First-principles data

| Compound | Symmetry | System | Method | Remark | Result |
|---|---|---|---|---|---|
| AgCuF6 | P312 | +1.2% shear strain between [11-20] and [1-100] | HSE | doubtful: two programs disagree under PBEsol | average nearest-neighbor distance 1.906 angstrom; smallest first-neighbour distance of fluorine 1.884 angstrom; longest F bond length in the first coordination shell 2.062 angstrom |
| enargite-type copper thiophosphate | - | -1.5% biaxial strain in the (010) plane, other dimensions held | r²SCAN | - | average nearest-neighbor distance 2.137 angstrom; smallest first-neighbour distance of sulfur 2.066 angstrom; longest S bond length in the first coordination shell 2.289 angstrom |
| CaMgLuWO6 | #8 | on the lattice of CaMgScWO6 | r²SCAN | - | average nearest-neighbor distance 1.996 angstrom; ⟨d_NN⟩ (Lu site, 6-fold coordination) 2.151 angstrom |
| indium monotelluride | #160 | -4.5% biaxial strain in the (0001) plane, other dimensions held | r2SCAN+D3(BJ) | - | average nearest-neighbor distance 2.775 angstrom; smallest first-neighbour distance of tellurium 2.797 angstrom; longest Te bond length in the first coordination shell 2.799 angstrom |
| Cu6In2N | #225 | on the lattice of Ni6In2N | r²SCAN | - | average nearest-neighbor distance 2.131 angstrom; first-shell ⟨d⟩ at the Cu site 1.978 angstrom |
| LaAuSeTe | #166 | on the lattice of LaAgSeTe | r²SCAN | - | average nearest-neighbor distance 2.860 angstrom; ⟨d_NN⟩ (Au site, 4-fold coordination) 2.857 angstrom |
| Mg2Pd | #139 | on the lattice of Ti2Pd | r²SCAN | - | average nearest-neighbor distance 2.650 angstrom; ⟨d_NN⟩ (Mg site, 14-fold coordination) 2.951 angstrom |
| GeSb4Se7 | #164 | +1.5% shear strain between [1-100] and [0001] | r2SCAN+rVV10 | - | average nearest-neighbor distance 2.804 angstrom; smallest first-neighbour distance of antimony 2.780 angstrom; longest Sb bond length in the first coordination shell 2.999 angstrom |